First-principles data

According to DFT-LDA, MgNb2S6 (C2/m) (on the lattice of MgV2S6) has a calculated E_gap of 1.0 eV.